First-principles data

r²SCAN gives La3P2 (space group R-3m, no. 166) an E_f of -1.4 eV/atom.